Computed values

Within r2SCAN+D3(BJ), KCuO in I4/mmm, tetragonal (ε$_{biax}$ = -3% in the (001) plane) is found to have an energy difference ΔE with respect to the unstrained lattice of 10.23 meV atom⁻¹ and a direction-averaged in-plane stress σ$_{ip}$ (positive for tension) of -3.028 GPa.